Simulation summary

compound  system  theory  remark  base-10 logarithm of the diffusivity in m²/s at 25 °C  base-10 logarithm of the diffusivity in m²/s at 100 °C  base-10 logarithm of the diffusivity in m²/s at 400 °C
an extra O atom in amorphous Ti60Ni40  mean over cells, no tunneling  r²SCAN + harmonic transition-state theory  not checked against measurements; for H in metallic glasses such barriers are mostly above the measured ones; a learned potential made the glass; may be off by several orders of magnitude  -44.4  -36.8  -23.3